Computed values

* C$_{4}$H$_{16}$Cl$_{4}$FeN$_{2}$ (space group P2$_{1}$/c), at 2 GPa: HISS largest local spin magnetic moment μ$_{spin}$ 3.583 μ_B
* Ni$_{5}$CoCu$_{4}$Bi$_{2}$ (space group Cm): r2SCAN (remark: doubtful: it relaxed to a cell whose proportions differ from the given one's by over 8%) DOS within ~0.4 eV of E$_{F}$ 0.653 states/eV per atom, spin polarization near the Fermi level -28.95 %, largest local spin magnetic moment μ$_{spin}$ 2.095 μ_B